Computed values

When W2NbC2Si in Cm is calculated with DFT (LDA), the average DOS within approximately ±0.2 eV of the Fermi level is 0.531 states/eV per atom.
We ran DFT-r2SCAN on rhombohedral HgO3Zn2 in R-3m (remark: doubtful) and found that its harmonic mean of the directional hole effective masses is 1.081 m_e.
When triclinic HfPtS5SeSn in P1 is calculated with r²SCAN+rVV10, the highest zone-center phonon frequency of the computed cell is 336.4 cm-1.
When rhombohedral Se6TiVZr in R3 is calculated with r²SCAN+rVV10, the net spin moment is 0.1 μ_B/atom.
When tetragonal Mg3Ni2Rh in P4/mmm is calculated with MACE-MPA-0 (machine-learned potential), the incompressibility is 91 GPa.
When Y5AlSb6 in R3 is calculated with LAK, the calculated band-gap energy is 0.0 eV.
When monoclinic Bi3S3SbTe3 in Pm (-0.8% uniaxial strain along [010]) is calculated with r²SCAN+D3(BJ), the elastic strain energy is 0.424 meV per atom and the axial stress under uniaxial loading (tensile positive) is -0.563 GPa.
When orthorhombic AlAs4Ga2In in Pmm2 is calculated with DFT-PBEsol, the atomic volume is 24 Å3/atom.
We ran r²SCAN+D3(BJ) on HfSnS2Se2 in P-3m1 and found that its highest zone-center phonon frequency of the computed cell is 345.0 cm-1.
We ran r²SCAN+rVV10 on monoclinic CoI6Sn2 in C2/m and found that its calculated density is 5.144 g/cm3, its average nearest-neighbor distance is 2.948 angstrom, its unit cell dimension a is 16.07 angstrom, its lattice parameter b is 4.277 angstrom, its length of lattice vector c is 10.26 angstrom and its conventional-cell β is 104.4 °.
We ran DFT-PBEsol on tetragonal AuCl2Rb3 in I4/mmm (remark: without LO-TO splitting) and found that its top zone-centre optical mode is 124 cm-1.
We ran HISS+SOC on full-Heusler AuBa2Sb and found that its calculated lowest direct bandgap is 1.195 eV.